Simulation summary

According to PBEsol at r2SCAN's lattice, a nearest-neighbor V$_\text{N}$–Si$_\text{Al}$ pair in aluminum nitride (q = +1, point group Cs) has an average distance between the defect Si atom and 3 neighboring N atoms of 1.800 angstrom.